Computed values

Calculations on a (010)-oriented surface of NiIrCr in P2₁/m (t_film = 6.2 Å) with r2SCAN yield an electronic density of states near the Fermi level (within about 0.2 eV) of 1.127 states/eV per atom. With r2SCAN, we obtain for CoCaLiH₆ in F4̄3m an average volume per atom of 9 Å³ per atom. With PBEsol, we obtain for the (110) surface of La3ScZn4 in P4/mmm (9.8 Å film) an electronic density of states near the Fermi level (within about 0.2 eV) of 1.124 states/eV per atom. Calculations on Nb substituting for Ge in Fr2GeP2 in Ibam (25% Nb) with optB86b-vdW yield a computed E_LUMO − E_HOMO of 0.000 eV. Calculations on NaBC in P6₃/mmc with LDA (remark: doubtful: it includes the strain energy of another functional's geometry) yield a formation energy per atom of -0.1 eV atom⁻¹. Calculations on iodine substituting for selenium (ISe) (site 1 of 3) in ordered Mg₀.₄Cd₀.₆Se in I4̄m2 (substituted fraction x = 1/25) with r2SCAN+rVV10 (remark: doubtful: it includes the strain energy of another functional's geometry) yield a substitution energy of 1.2 eV. Calculations on a (100)-oriented surface of Al₂GaAsSb₂ in I4̄m2 (t_film = 4.2 Å) with r2SCAN+D3(BJ)-ATM yield an ionisation energy of 5.2 eV. Calculations on Au₂AgRbSe₂ in C2/m with PBEsol yield a bulk modulus of 15 GPa. With r2SCAN+D3(BJ), we obtain for Al3InSe4 in Cm a computed electronic band gap of 1.5 eV. With MACE-MPA-0 (machine-learned potential), we obtain for Al₂Pt₂LaMg in P3̄m1 an average volume per atom of 20 Å³ per atom. With r2SCAN+SOC, we obtain for Mo₂WGe₄Si₂ in Fmm2 (remark: doubtful: it includes the strain energy of another functional's geometry) a formation energy per atom of -0.1 eV atom⁻¹. Calculations on a (112̄0)-oriented surface of PtY₂Te in R3m (t_film = 8.3 Å) with r2SCAN+SOC yield a computed electronic band gap of 0.0 eV.